When La on Zr's site in HfZrO4 (space group Cmmm) is calculated with r2SCAN with HSE06 band edges + a polaron self-interaction correction (remark: such peaks were too low in GaN; this method missed its lab check on levels), the Eem (radiative e⁻ capture, initial charge 0) is 3.54 eV.
When a Cu substitutional on Zr in monoclinic zirconia (space group P2_1/c, No. 14) is calculated with r2SCAN with HSE06 band edges (remark: such peaks were too low in GaN; this method missed its lab check on levels), the Eem (radiative e⁻ capture, initial charge -1) is 2.36 eV.
When Bi on C's site in 3C-SiC (space group F-43m) is calculated with r2SCAN with HSE06 band edges (remark: such peaks were too low in GaN; this method missed its lab check on levels), the Eem (radiative e⁻ capture, initial charge +2) is 1.59 eV.
When Na on Hf's site in HfO2 (space group Pca21) is calculated with r2SCAN with HSE06 band edges + a polaron self-interaction correction (remark: a charge may not be stable; such peaks were too low in GaN), the Eem (radiative e⁻ capture, initial charge -2) is 3.31 eV.